Simulation summary

r2SCAN gives tetragonal BeSiAs2 (P-4m2) an ion-clamped dielectric constant (r²SCAN) of 9.83. r2SCAN predicts that rhombohedral CuFe5V3Ge (R3m) has a cell volume per atom of 12.3 Å^3/atom. Experimentally, GdFeO3 (orthoferrite, Pnma) has a saturation moment per atom of 0.0098 μB (in a saturating field, weak ferromagnetic moment of canted antiferromagnet). r²SCAN+U predicts that h-gadolinium orthoferrite (remark: the magnetic order is undecided) has a net spin moment of 0.00 μB/atom. Boltzmann transport with scattering in proportion to the density of states (r²SCAN's bands fitted to HSE06's, with spin-orbit coupling) predicts that cubic sodium phosphide (P2_13) (temperature: 600, bands: hse06, doping: 21) has a S (p-type, 10²¹ cm⁻³, 600 K, 1/τ ∝ DOS) of 150 μV K⁻¹. HSE06 predicts that tetragonal iron tetrafluoride (I4_1md) has a formation energy of -2.06 eV/atom. Boltzmann equation in r²SCAN predicts that orthorhombic MgGe2O5 (Pnma) (temperature: 300) has a r2SCAN BTE lattice thermal conductivity at room temperature, averaged over x, y and z of 7.47 W/(m K), a r2SCAN BTE phonon thermal conductivity κph in the direction of poorest heat conduction at room temperature of 2.63 W/(m K), a κph anisotropy ratio (max/min, 300 K, r2SCAN-BTE) of 6.41, an average phonon broadening relative to mode frequency at room temperature from the BTE with the r2SCAN functional of 1.81 % and an off-diagonal fraction κOD/κL at room temperature (BTE, r2SCAN) of 5.85 %. r2SCAN gives CrWO4 (C2/m) (temperature: 300) (remark: without scattering by spins) a κL along the highest-κ direction at room temperature (r2SCAN, BTE) of 49.87 W/(m K), an isotopically pure average lattice thermal conductivity at room temperature (r2SCAN, BTE) of 35.25 W/(m K), a phononic thermal conductivity κph parallel to the crystallographic a axis at room temperature from the BTE at the r2SCAN level of 25.91 W/(m K), a component of the lattice thermal conductivity tensor along b at room temperature (DFT-r2SCAN, BTE) of 49.87 W/(m K) and a lattice thermal conductivity along the c axis at room temperature (BTE, r2SCAN) of 28.69 W/(m K). r2SCAN predicts that monoclinic AlSc3La4O12 (P2_1/c) has a net spin moment of 0.00 μB/atom. r²SCAN+rVV10 gives tetragonal ZrPbTl3Te4I (P4_1) a theoretical Eg of 0.93 eV. r²SCAN+rVV10 gives trigonal BeScAsS (P3m1) a calculated density of 3.73 g cm⁻³, a formation energy ΔEcp relative to the most competing phases of 123 meV per atom and a cohesive energy (E_coh) of 4.86 eV/atom. DD-r²SCANH with spin-orbit coupling predicts that rhombohedral NaCs2As3O9 (R3) has a theoretical Eg of 7.66 eV. r²SCAN+rVV10 gives tetragonal AlGaHgSiAs4 (P-42_1m) a shear modulus μ of 41 GPa and an E of 104 GPa. r²SCAN+rVV10 predicts that orthorhombic Al5Mn6Si6 (Pmm2) has a formation energy of -0.21 eV/atom. r2SCAN gives rhombohedral AlCo4Mn2Si (R-3m) a formation energy of -0.44 eV/atom. r²SCAN+U gives monoclinic vanadium pentoxide (P2_1/c) a net spin moment of 0.00 μB/atom. r2SCAN predicts that the (010) surface of orthorhombic PbMg2N (Cmcm) has a work function Φ of 4.29 eV.